DFT results

Compound  Space group  Case  Functional  Remark  Electronic DOS in a window of about ±0.4 eV centered on the Fermi energy [states/eV per atom]
Zr₄Hf₃CN₆  P1, No. 1  -  TASK  -  0.271
In₃NiRh₂Y₃  P31m, No. 157  -  rev-vdW-DF2  -  0.655
PdScSi  P31m, No. 157  neutral Scᵢ center, supercell size: 27 atoms  DFT-r2SCAN  -  0.413
GaCo₂Hf  P4/mmm, No. 123  -  DFT-PBEsol  doubtful: the average over energy may be far from the value at the Fermi level itself, and can even change the other way  0.730
Al₃NiTi₁₂  P4/mmm, No. 123  Cd_Al center (site 2 of 2), 1 out of 6  optB88-vdW  -  1.297
SnCuHf  P6₃mc, No. 186  Zr_Hf center, 1 out of 12  r²SCAN-L  -  0.370
AlGa₆Mg  P4/mmm, No. 123  -  rSCAN  -  0.350
Nb3AlC2N2  P3m1  neutral N vacancy (next to 1 Al and 3 Nb), 32-atom cell  HSE12  -  0.257
La2Pd2Cu  C2/m  -  DFT-HSE06  -  0.586
AgPdS₄  P2/c, No. 13  neutral V_Pd center, supercell size: 24 atoms  DFT-r2SCAN  doubtful: the cell's symmetry or starting geometry may have kept it from a lower structure  0.498
AgY₄  I4/m, No. 87  neutral V_Ag center, supercell size: 25 atoms  DFT-PBEsol  -  1.352
Au₂Mg₄Ca  P4₂/mnm, No. 136  Sr_Ca center, 1 out of 4  DFT-PBEsol  -  0.413